Computed values

When a (211)-oriented quadruple perovskite SrCu3Ru4O12 surface (terminated by O over O) is calculated with r²SCAN, the work function φ is 4.18 eV.
We ran r²SCAN on the (0001) surface of hcp Ag [P63/mmc] (ending in Ag over Ag) and found that its work function φ is 4.37 eV. Measurements on Ag (phase not stated) find a work function of 4.43 eV (approximate, surface-state dependent, photoelectric effect).
We ran r²SCAN on a (001)-oriented ordered Ge0.4375Si0.5625 surface [Pm, monoclinic] (terminated by 4 Ge over 4 Si) and found that its work function φ is 4.95 eV.
We ran r²SCAN on a (010)-oriented Zr3GaC surface [Cmcm, orthorhombic] (terminated by 2 Zr over Zr) and found that its work function φ is 3.60 eV.
When a (100)-oriented ZrMn4Al surface [F-43m, cubic] (terminated by half a plane of Mn over Al) is calculated with r²SCAN, the work function φ is 3.91 eV.
When a (010)-oriented YHf2Sn surface [Cmcm, orthorhombic] (terminated by Y over Sn) is calculated with r²SCAN, the work function φ is 2.75 eV.
We ran r²SCAN+rVV10 on a (101)-oriented La2RhBi4 surface [P-4m2, tetragonal] (terminated by half a plane of Bi over Bi and RhBi) and found that its work function φ is 4.33 eV.
We ran r²SCAN on a (110)-oriented surface of V2O(PO4) [I4_1/amd, tetragonal] (terminated by V2O4 over OP) and found that its work function φ is 3.79 eV.